tetragonal ordered Hf0.75Zr0.25O2 (I-42m), neutral V(Hf) (site 2 of 2), 24-atom cell, from the pure elements by PBEsol (remark: doubtful: the cell may not be fully relaxed) → energy of formation 17.10 eV
triclinic silicon dioxide (P1), N(O) (site 5 of 8), 12.5% N by PBEsol → lattice constant a 4.973 angstrom, b lattice parameter 7.096 angstrom, unit-cell parameter c 7.232 angstrom, average distance from the impurity site to the 2 nearest atoms 1.683 angstrom, ΔV_atom/V_atom 2.305 %
NiPd (P4mm), Ag substituting for Pd (site 2 of 3), 16.7% Ag by PBEsol → lattice constant a 2.675 angstrom, unit-cell parameter c 10.66 angstrom, average distance from the impurity site to the 12 nearest atoms 2.701 angstrom, ΔV_atom/V_atom 1.171 %
monoclinic Mo3SeS5 (Cm), freestanding sheet, 1 layer by HSE06@PBE → theoretical bandgap energy 2.27 eV
trigonal lead tin carbide PbSn2C3 (P3m1), In(Sn) (site 2 of 2), 1 in 8 by LDA (remark: doubtful) → total magnetic moment per cell 0.221 μB, largest on-site spin moment 0.017 μB
Pt2SSe2Te, Ga substituting for Pt (next to 3 Se and 3 Te) in a sheet, 1 in 8 by PET-OMAD-S (machine-learned potential) (remark: doubtful: it includes the strain energy of another functional's geometry) → substitution energy 0.15 eV
tetragonal B2Te5(100) slab (I4/m), 4.0 Å film by PBE → work function 5.20 eV
orthorhombic In2GaAsSb2(010) slab (Imm2), 5.7 Å film by r2SCAN → avg. NN distance rNN 2.810 angstrom, film thickness t from the outermost nuclear positions 3.955 angstrom, separation of the closest pair of atoms 2.700 angstrom